Computed values

monoclinic Mo3ReS7Te [Pm], neutral vacant molybdenum site (VMo) (next to 4 S and 2 Te), 24-atom cell / rVV10 / average displacement of first-nearest-neighbor atoms away from the defect site -0.038 angstrom / max. displacement of host atoms 0.330 angstrom
rhombohedral As3Se2 [R-3m], neutral vacant selenium site (VSe), 35-atom cell / r²SCAN+D3(BJ)-ATM / electronic density of states near the Fermi level (within about 0.4 eV) 0.339 states/eV per atom
monoclinic CaMnF6 [C2/m] / PBEsol (remark: doubtful) / electron band mass 4.92 m_e
monoclinic BaPt4Pd8 [C2/m], neutral platinum self-interstitial (Pt(i)), 26-atom cell, from the pure elements / r²SCAN / energy of formation 1.90 eV
orthorhombic ScPtGe(001) [Pnma], 7.4 Å film / r²SCAN / work function 3.54 eV
tetragonal Mg4Pt5Cu(101) [P4/mmm], 11.6 Å film / optB88-vdW (remark: doubtful) / electronic density of states near the Fermi level (within about 0.2 eV) 0.355 states/eV per atom
AgAuCuGa2 [Fmm2] / optB88-vdW / electronic density of states near the Fermi level (within about 0.4 eV) 0.294 states/eV per atom
tetragonal Mg2SiTe4 [I-42m] / GW (G0W0@r²SCAN) / computed largest spacing between adjacent energy levels near the Fermi level 2.742 eV / computed energy gap between occupied and unoccupied states 2.742 eV
orthorhombic ordered Sr2.5Ca0.5Sn5 [Amm2] / PBEsol / computed bandgap 0.00 eV
orthorhombic Cd2ZnSSe2 [Cmc21], magnesium incorporated on the zinc sublattice (MgZn), 1 in 6 / r²SCAN+D3(BJ) / computed largest spacing between adjacent energy levels near the Fermi level 1.547 eV / computed energy gap between occupied and unoccupied states 1.547 eV
SrMgZn2Ge2 [P-3m1], (11-20) surface, 6.4 Å film / LDA (remark: doubtful: it includes the strain energy of another functional's geometry) / surface energy 1.07 J/m²
Zr4Sb2AsP [P-3m1], (11-20) surface, 7.7 Å film / r²SCAN (remark: doubtful: it includes the strain energy of another functional's geometry) / surface energy 1.52 J/m²
Ti2RuRhCo2Al2 [P-4m2] / WC / magnetic moment per atom 0.00 μ_B/atom
monoclinic Bi2Sb4S4Te5 [Cm], ultrathin sheet, 2 layers / HSE06+D3(BJ) / computed bandgap 0.69 eV
tetragonal CaLaZn [I4mm], neutral antisite calcium on the zinc sublattice (CaZn), 27-atom cell, from the pure elements / HSE06 (remark: doubtful: it includes the strain energy of another functional's geometry) / energy of formation 1.59 eV
La2Au4Ga3Si [C222], In substituting for Au (site 1 of 3), 1 in 12 / r²SCAN / energy of substitution 0.25 eV
hexagonal KPbP [P63mc], neutral antisite potassium on the lead sublattice (KPb), 24-atom cell / r²SCAN+rVV10 / total magnetic moment per cell 1 Bohr magnetons / largest local spin magnetic moment μ_spin 0.264 Bohr magnetons
Sn3GeS3Se5 [Pm] / HSE06+D3(BJ) / computed largest spacing between adjacent energy levels near the Fermi level 1.085 eV / computed energy gap between occupied and unoccupied states 1.085 eV
Nb5Mn4Ru [P4/mmm], Ni substituting for Ru, 1 in 4 / r²SCAN+rVV10 / electronic density of states near the Fermi level (within about 0.4 eV) 0.503 states/eV per atom / spin polarization near E_F -2.19 % / total magnetic moment per cell 0.925 Bohr magnetons / largest local spin magnetic moment μ_spin 0.426 Bohr magnetons
monoclinic Pb4Sn3S7 [Cm], antimony incorporated on the sulfur sublattice (SbS) (site 2 of 7), 1 in 21 / PBEsol / unit-cell edge length a 7.149 angstrom / unit cell dimension b 4.144 angstrom / c-axis lattice parameter 23.76 angstrom / average distance from the dopant site to its 6 nearest neighbors 3.018 angstrom / ΔV_atom/V_atom 0.849 %
WMoSi2 [P4mm], (110) surface, 11.2 Å film / PBEsol / computed bandgap 0.00 eV
orthorhombic MgIrLi2 [Fmmm] / LDA / atomic volume 13.8 Å³ per atom
orthorhombic Zr2Co2Al(010) [Immm], 13.0 Å film / r²SCAN / electronic density of states near the Fermi level (within about 0.2 eV) 0.794 states/eV per atom
tetragonal Y2Ni4CuAs3 [P-4m2], neutral vacant nickel site (VNi) (site 1 of 3), 30-atom cell, from the pure elements / r²SCAN / energy of formation 0.49 eV